Simulation summary

Formula & Symmetry & Theory & Computed electronic band gap [eV] \\
\hline
Nb2Se5 & Fdd2 & sX-LDA & 0.00 \\